Computed values

added molybdenum atom in amorphous SiO$_{2}$ of normal density made by bond switching, total charge +1, E$_{F}$ halfway between the band edges, sample mean over cells with the metal at each cell's lowest-energy site by PBEsol on r2SCAN geometries (remark: not checked against measurements; the glass is a bond-switching model) → solution energy with bulk molybdenum as the reference state 5.53 eV, solution energy relative to an isolated Mo atom -1.59 eV
nickel disilicide (Fm$\bar{3}$m, No. 225), Ta interstitial by PBEsol on r2SCAN geometries (remark: not checked against measurements) → E$_{sol}$(Ta) vs. bulk Ta 0.37 eV
amorphous TiSi2O6, one H2O molecule, at one cell's lowest site, centred 2.28 Å from the nearest atom of the undisturbed glass, closest contact H to O 1.63 Å by rev-vdW-DF2 on r2SCAN+rVV10 geometries (remark: not checked against measurements; a learned potential made the glass; bonds of the glass change) → solution energy E$_{sol}$ (gas-phase reference, negative = bound) -1.25 eV
tantalum disilicide (P6$_{2}$22, No. 180), Ta-site Os, rich limits from the elemental reference phases or the onset of spontaneous vacancy formation, neglecting secondary compound phases by optB86b-vdW on r2SCAN geometries (remark: not checked against measurements) → solution energy of Os under Ta-rich conditions, relative to bulk Os 1.27 eV, solution energy of Os under Si-rich conditions, relative to bulk Os -0.09 eV
porous OSG (SiCOH) with CH3/Si = 2/3 (Si$_{27}$C$_{18}$O$_{45}$H$_{54}$ cell), one NO molecule, lowest-energy site in one cell, centered 2.82 Å from the nearest atom of the pristine glass, shortest contact N–H 2.67 Å by PBE0-D3(BJ) on r2SCAN+rVV10 geometries (remark: not checked against measurements; the glass is a bond-switching model; the search can miss sites where the gas takes an electron or reacts) → solution energy E$_{sol}$ (gas-phase reference, negative = bound) -0.21 eV
rhodium aluminide (Pm$\bar{3}$m, No. 221), Rh-site Co by optB86b-vdW on r2SCAN geometries (remark: not checked against measurements) → heat of solution of cobalt (references: bulk Co and bulk Rh) 1.10 eV
cobalt monosilicide (P2$_{1}$3, No. 198), N interstitial, ground-state configuration, N adjacent to 2 Si and 3 Co, N$_{2}$ gas as the N reservoir by r²SCAN (remark: not checked against measurements) → heat of solution without zero-point correction 2.91 eV, ZPE-corrected solution energy 2.96 eV
Ni2Al3 (P-3m1), I trapped at a vacancy of Ni, I next to 4 Ni and 5 Al, one Al atom moved from its own site to a site of Ni, including the vacancy's formation, I taken from I2 gas, removed Ni referred to the pure element by r²SCAN (remark: not checked against measurements) → heat of solution without zero-point correction 5.24 eV, ZPE-corrected solution energy 5.26 eV
rhenium (P6$_{3}$/mmc, No. 194), substitutional Be impurity by optB86b-vdW on r2SCAN geometries (remark: not checked against measurements) → E$_{sol}$(Be) vs. bulk Be 0.81 eV
iridium monosilicide (Pnma, No. 62), Ir-site In by optB86b-vdW on r2SCAN geometries (remark: not checked against measurements) → heat of solution of indium (references: bulk In and bulk Ir) 1.72 eV
vanadium disilicide (P6$_{2}$22, No. 180), bound P–vacancy pair, with the vacancy on the V site,, P surrounded by 8 Si and 4 V, one Si transferred from the Si to the V sublattice, including the cost of creating the vacancy, P from PH$_{3}$ decomposition with H$_{2}$ evolution, removed V relative to the pure element by PBEsol on rescaled r2SCAN geometries (remark: not checked against measurements) → heat of solution without zero-point correction 3.74 eV, solution energy with zero-point vibrational energy (ZPVE) evaluated at the r2SCAN level 3.56 eV
W2C (P-31m), interstitial Pt by RPBE on r2SCAN geometries (remark: not checked against measurements) → E$_{sol}$(Pt) vs. bulk Pt 4.54 eV
an extra Mg atom in amorphous W2C, relaxed from the largest voids, mean over sites by r²SCAN (remark: not checked against measurements; a learned potential made the glass; an estimate, as the glass settled further at some sites) → solution energy with bulk magnesium as the reference state 0.93 eV
HfC (Fm-3m), Nb on Hf's site, rich limits set by the pure elements or spontaneous vacancies, ignoring other compounds by PBEsol on r2SCAN geometries (remark: not checked against measurements) → solution energy of Nb under Hf-rich conditions, relative to bulk Nb -0.26 eV, solution energy of Nb under C-rich conditions, relative to bulk Nb -1.48 eV
single Nb atom inserted into an amorphous SiN:H network with 20 at.% H, total charge +2, E$_{F}$ halfway between the band edges, sample mean over cells with the metal at each cell's lowest-energy site by HSE06 on r2SCAN geometries (remark: not checked against measurements; the glass is a bond-switching model) → solution energy relative to an isolated Nb atom -3.97 eV
divanadium nitride (P$\bar{3}$1m, No. 162), Ti interstitial by PBEsol on r2SCAN geometries (remark: not checked against measurements; it pushes an atom of V off its site) → E$_{sol}$(Ti) vs. bulk Ti 4.69 eV
AlOs (Pm$\bar{3}$m, No. 221), Al-site Sn, rich limits from the elemental reference phases or the onset of spontaneous vacancy formation, neglecting secondary compound phases by r²SCAN (remark: not checked against measurements) → solution energy of Sn under Os-rich conditions, relative to bulk Sn 1.03 eV, solution energy of Sn under Al-rich conditions, relative to bulk Sn 1.92 eV
ZrC (Fm-3m), interstitial Mg by r²SCAN (remark: not checked against measurements) → E$_{sol}$(Mg) vs. bulk Mg 6.72 eV
an extra Ta atom in amorphous Ta39Al14N47, relaxed from the largest voids, mean over sites by r²SCAN (remark: not checked against measurements; a learned potential made the glass) → solution energy with bulk tantalum as the reference state 1.35 eV
molybdenum disilicide (I4/mmm, No. 139), Os interstitial by PBEsol on r2SCAN geometries (remark: not checked against measurements; may not be converged with the cell's size) → E$_{sol}$(Os) vs. bulk Os 6.49 eV
SnO$_{2}$ (amorphous), one H2 molecule, lowest-energy site in one cell, centered 1.55 Å from the nearest atom of the pristine glass, shortest contact H–O 2.14 Å by r2SCAN on r2SCAN+rVV10 geometries (remark: not checked against measurements; a learned potential made the glass; bonds of the glass change; for the intact gas, which may also react with the glass) → solution energy E$_{sol}$ (gas-phase reference, negative = bound) 0.33 eV
trimolybdenum silicide (Pm$\bar{3}$n, No. 223), bound Ar–vacancy pair, with the vacancy on the Mo site,, Ar at Mo vacancy, 10 Mo and 4 Si neighbours, vacancy formation included, Ar gas and elemental Mo references by r²SCAN (remark: not checked against measurements) → heat of solution without zero-point correction 9.10 eV, ZPE-corrected solution energy 9.15 eV
platinum dialuminide (Fm$\bar{3}$m, No. 225), C interstitial, most stable site, C takes a site of Pt and pushes that atom out, C next to 5 Al, host Pt displaced off the lattice sites, C taken from diamond by r²SCAN (remark: not checked against measurements; the lowest interstitial has a host atom off its site, which may take a high barrier to reach; in the undisturbed crystal it would dissolve less, bind to vacancies more strongly and perhaps move faster) → heat of solution without zero-point correction 2.24 eV
TiRu (Pm$\bar{3}$m, No. 221), Ru-site La by PBEsol on r2SCAN geometries (remark: not checked against measurements; may not be converged with the cell's size) → heat of solution of lanthanum (references: bulk La and bulk Ru) 5.33 eV
an extra Mo atom in amorphous CaMgSi2O6, charge +2, Fermi level at mid-gap, mean over cells' lowest sites by DD-PBE0 on r2SCAN geometries (remark: not checked against measurements; a learned potential made the glass; this method may prefer other sites) → solution energy relative to an isolated Mo atom -4.19 eV
dinickel silicide (Pnma, No. 62), Ni-site Fe, most stable of the symmetry-inequivalent sites by PBEsol on r2SCAN geometries (remark: not checked against measurements) → heat of solution of iron (references: bulk Fe and bulk Ni) 0.42 eV
tantalum hemicarbide (P$\bar{3}$m1, No. 164), Ta-site Os, rich limits from the elemental reference phases or the onset of spontaneous vacancy formation, neglecting secondary compound phases by PBEsol on r2SCAN geometries (remark: not checked against measurements) → solution energy of Os under Ta-rich conditions, relative to bulk Os 1.69 eV, solution energy of Os under C-rich conditions, relative to bulk Os 0.69 eV
palladium silicide (P$\bar{6}$2m, No. 189), Si-site Ta, most stable of the symmetry-inequivalent sites by RPBE on r2SCAN geometries (remark: not checked against measurements) → heat of solution of tantalum (references: bulk Ta and bulk Si) 1.66 eV
interstitial Co atom in a-SiOₓ (x = 1.5), total charge +1, E$_{F}$ halfway between the band edges, sample mean over cells with the metal at each cell's lowest-energy site by HSE06 on r2SCAN geometries (remark: not checked against measurements; the glass is a bond-switching model; this method may prefer other sites) → solution energy relative to an isolated Co atom -0.81 eV
AuAl2 (Fm-3m), Hf on Al's site, rich limits set by the pure elements or spontaneous vacancies, ignoring other compounds by optB86b-vdW on r2SCAN geometries (remark: not checked against measurements) → solution energy of Hf under Au-rich conditions, relative to bulk Hf 0.09 eV, solution energy of Hf under Al-rich conditions, relative to bulk Hf 0.75 eV
molybdenum monocarbide (P$\bar{6}$m2, No. 187), C-site Ga, rich limits from the elemental reference phases or the onset of spontaneous vacancy formation, neglecting secondary compound phases by RPBE on r2SCAN geometries (remark: not checked against measurements) → solution energy of Ga under Mo-rich conditions, relative to bulk Ga 4.49 eV, solution energy of Ga under C-rich conditions, relative to bulk Ga 4.86 eV
pentatitanium trisilicide (P6$_{3}$/mcm, No. 193), Ti-site K, most stable of the symmetry-inequivalent sites, chemical-potential limits from the pure elements or the onset of spontaneous vacancies, other compounds neglected by r²SCAN (remark: not checked against measurements) → solution energy of K under Ti-rich conditions, relative to bulk K 5.35 eV, solution energy of K under Si-rich conditions, relative to bulk K 4.05 eV